First-principles data

crystal  symmetry  method  result
trigonal Ti10GeBi6  P-31m, no. 162  r2SCAN  Ti 3d PDOS per atom integrated over occupied states 3.1; titanium 3d band centre (filled states only, Fermi level at zero) -1.62 eV; Ge 4s PDOS per atom integrated over occupied states 1.4; germanium 4s band centre (filled states only, Fermi level at zero) -9.17 eV; Ge 4p PDOS per atom integrated over occupied states 3.2; germanium 4p band centre (filled states only, Fermi level at zero) -3.02 eV
rhombohedral VCo2Pd  R-3m, no. 166  r2SCAN  ⟨q_Bader⟩(V) 1.13 e; ⟨q_Bader⟩(Co) -0.26 e; ⟨q_Bader⟩(Pd) -0.61 e
pyrochlore La2Sn2O7  -  r2SCAN  C11 278 GPa; C12 121 GPa; C44 90.8 GPa
monoclinic SrLa4Te5  C2/m, no. 12  r²SCAN+rVV10  plasma frequency ω_p 3.18 eV; r.m.s. Fermi speed 4.90 ×10⁵ m/s; ρ_0λ product 25.0 ×10⁻¹⁶ Ω m²; lowest plasma frequency ω_p 2.44 eV; maximum plasma energy ħω_p 3.84 eV; resistivity scaling figure of merit ρλ for the best axis 19.0 ×10⁻¹⁶ Ω m²
orthorhombic MgTi3Zn4  Pmmm, no. 47  r2SCAN  formation energy per atom -0.2 eV/atom
Ca2FeGaO5  Pnma  r²SCAN+U  conduction-band effective mass 23.00 m0
orthorhombic CuZn2  Cmcm, no. 63  r2SCAN  ⟨q_Bader⟩(Cu) -0.15 e; ⟨q_Bader⟩(Zn) 0.07 e
trigonal CaPdIrO6  P-31c, no. 163  r2SCAN  NN Ir–O separation 1.93 Å; NN Pd–O separation 1.99 Å; NN Ca–O separation 2.36 Å